CoFe [Pmma]; mBEEF (remark: not the ground state; doubtful: it includes the strain energy of another functional's geometry); formation energy: 0.2 eV/atom
HfCr4Ga3 [P4/mmm]; DFT (PBEsol); formation energy: 0.1 eV/atom
ordered In0.5Ga0.5Al2NAs2 [C2/m]; HSE06 hybrid DFT (remark: doubtful: it includes the strain energy of another functional's geometry); formation energy: -0.2 eV/atom
Ti3Rh2In3 [P-62m]; TM; formation energy: -0.5 eV/atom
La5SbBi4 [I4/m]; DFT (PBEsol); formation energy: -1.1 eV/atom
CuIn4MnSe8 [R3m]; DFT (PBEsol); formation energy: -0.4 eV/atom
HfRh5 [Cmmm]; r2SCAN+SOC (remark: doubtful: it includes the strain energy of another functional's geometry); formation energy: -0.5 eV/atom
FeCoSi [P6_3/mmc]; DFT (PBEsol); formation energy: -0.4 eV/atom
ordered Cd0.2Zn0.8Se0.2Te0.8 [Cm]; optB88-vdW (remark: doubtful: it includes the strain energy of another functional's geometry); formation energy: -0.5 eV/atom
AlBN2 [Pmma]; DFT-LDA (remark: doubtful: it includes the strain energy of another functional's geometry); formation energy: -1.3 eV/atom
In2ZrBr2I4 [C2/m]; r2SCAN meta-GGA; formation energy: -1.1 eV/atom
VAg5 [P2/m]; SevenNet-0 (machine-learned potential); formation energy: 0.2 eV/atom
Pt2Si [P6_3/mmc]; r2SCAN meta-GGA; formation energy: -0.4 eV/atom; vs measured: Pt2Si (I4/mmm): formation enthalpy -213 kJ/mol (298 K)
TaTiVMo5 [I4mm]; r2SCAN meta-GGA; formation energy: -0.1 eV/atom
MoRu2Zn [Fm-3m]; HSE06 hybrid DFT; formation energy: -0.2 eV/atom
ordered Mg0.5Cd0.5Se [I-42d]; PET-MAD-S 1.6 (machine-learned potential); formation energy: -1.1 eV/atom